Computed values

Within r²SCAN, TiZrWN3 (P-6) is found to have a 300 K lattice-scattering resistivity in the basal plane of 39.22 uOhm cm, a ρc (phonon-limited, 300 K) of 54.06 uOhm cm, a λep of 0.442 and a 300 K electron mean free path of 4.021 nm. face-centered cubic gold (+3% uniaxial strain along [001]) was studied in r²SCAN, where its 300 K lattice-scattering resistivity in the basal plane equals 2.924 uOhm cm, its ρc (phonon-limited, 300 K) equals 3.037 uOhm cm, its λep equals 0.217 and its 300 K electron mean free path equals 29.87 nm. Measurements on unstrained Au (Fm-3m) find a resistivity of 2.4 μΩ cm (bulk value) and an electron–phonon coupling constant of 0.13 (femtosecond pump-probe reflectivity). Measurements on unstrained Au (fcc, Fm-3m) find a resistivity of 2.19 μΩ cm (273 K).